Simulation summary

GGA-PBE run on SrMgF4 [Cmc2_1, No. 36], (001)-plane biaxial strain: +2%, cell clamped out of plane finished: mean nearest-neighbour distance = 2.094 Å, minimum first-shell coordination distance d_min of Sr = 2.510 Å, first-shell Sr bond distance (max.) = 3.005 Å
r2SCAN+D3(BJ) run on ordered ZrS0.5SeTe0.5 [P3m1, No. 156], keeping the Mo2SSe2Te lattice finished: mean nearest-neighbour distance = 2.621 Å, mean distance d_avg of the 6 nearest atoms from the Zr site = 2.661 Å